Computed values

Crystal	Space group	System	Functional	Remark	Result
alpha-quartz GeO2	P3121, No. 152	(H_i–Va_Ge) defect complex, charge -3, atom: O with 1 Ge at 1.69 Å, 1.5 Å from the defect	r2SCAN ΔSCF	such values missed their lab check; an unsure alignment	O 1s core-level shift (CLS) referenced to the ideal bulk crystal -3.87 eV; O 1s BE shift due to initial-state effects, relative to the perfect lattice -3.64 eV
monoclinic Ga2O3	-	(Li_i–Li_Ga) defect complex, charge -1, on the Ga site with 6 O at 1.94 to 2.08 Å, atom: O with 2 Ga at 1.79 Å and 1 Li at 1.83 Å, 1.8 Å from the defect	r2SCAN ΔSCF	such values missed their lab check	O 1s core-level shift relative to the same site in the perfect crystal -1.26 eV; O 1s binding energy minus its site-averaged value in the defect-free lattice -1.14 eV; O 1s BE shift due to initial-state effects, relative to the same lattice site in the pristine bulk -1.39 eV; screening contribution to the O 1s binding-energy shift with respect to the corresponding site in the pristine crystal 0.13 eV
α-Al2O3	-	(O_i–La_Al) defect complex, charge 0, atom: O with 1 O at 1.44 Å, 1 Al at 1.73 Å and 1 La at 2.37 Å, part of the defect	PBEsol ΔSCF on r2SCAN geometries	such values missed their lab check	O 1s core-level shift (CLS) referenced to the ideal bulk crystal 0.78 eV
amorphous In-Ga-Zn oxide (In:Ga:Zn = 2:3:1)	-	O atom (of a hydroxyl; neighbours Ga at 1.97 Å (which has 5 O), Ga at 1.97 Å (5 O); H at 0.974 Å; 0.97 Å from the defect) at interstitial H (charge +1; as a hydroxyl; nearest metals Ga at 2.4 Å, Ga at 2.5 Å, Ga at 2.9 Å, Ga at 2.9 Å and In at 3.4 Å)	HSE06 ΔSCF on r2SCAN geometries	a learned potential made the glass; without the cell's charged background, about 0.2 eV higher per unit of positive charge	O 1s chemical shift in binding energy, referenced to the average of all O sites in the defect-free film 1.48 eV
bilayer of a-HfO2 on top of a-SiO2	-	O atom (bonded to 1 Si at 1.62 Å and 1 Hf at 1.96 Å with an angle of 141°; 3.8 Å from the defect's centre; 0.7 Å into the amorphous SiO2 from the interface) at interstitial O (charge -2; 1.1 Å into the amorphous HfO2 from the interface) in a stack	PBEsol ΔSCF on HSE06 geometries	atoms' shifts narrowly missed their lab check; one small model of the interface	O 1s BE shift vs. the same atom without the defect -0.53 eV; O 1s core-level shift in the initial-state approximation, with respect to the same atom in the absence of the defect -0.57 eV; final-state contribution to the O 1s core-level shift relative to the same atom without the defect 0.04 eV
bare Co(0001)	-	O atom (bonded to H and C) of intact adsorbed tBuCOOH, coverage 1.19 per nm²	r2SCAN ΔSCF on r2SCAN+rVV10 geometries	not checked against measurements	core-level O 1s binding-energy shift (relative to O bonded to H and C in gaseous tBuCOOH, after adding the adsorbate-free surface's work function) -1.21 eV; initial-state part of the O 1s shift (relative to O bonded to H and C in gaseous tBuCOOH, after adding the adsorbate-free surface's work function) 1.87 eV; final-state (screening) part of the O 1s shift (relative to O bonded to H and C in gaseous tBuCOOH, after adding the adsorbate-free surface's work function) -3.08 eV
SiO2 on the polar faces of 4H-SiC	-	O atom (bonded to 2 Si at 1.62 to 1.65 Å with an angle of 122°; 2.3 Å from the defect's centre; 3.0 Å into the amorphous SiO2 from the interface at the Si face (0001) of 4H-SiC) at a Si dangling bond (backed by three O) with added Cl (charge 0; 5.0 Å into the amorphous SiO2 from the interface at the Si face (0001) of 4H-SiC) in a stack	HSE06 ΔSCF	atoms' shifts narrowly missed their lab check; one small model of the interface	O 1s BE shift vs. the same atom without the defect 0.23 eV
Ga-Zn-O in the amorphous phase (Ga:Zn at. ratio 1:2)	-	O atom (neighbours Zn at 1.95 Å (which has 3 O), Zn at 1.99 Å (4 O), Ga at 2.06 Å (5 O), Zn at 2.11 Å (5 O); 2.63 Å from the defect) at an O vacancy (charge +2; the missing O was bonded to 4 Zn; nearest metals Zn at 2.2 Å, Zn at 2.6 Å, Zn at 2.8 Å, Ga at 3.1 Å and Zn at 3.3 Å)	LAK ΔSCF on r2SCAN geometries	not checked against measurements; a learned potential made the glass; includes a lasting rearrangement of the glass; without the cell's charged background, about 0.2 eV higher per unit of positive charge	O 1s chemical shift in binding energy, referenced to the average of all O sites in the defect-free film 0.05 eV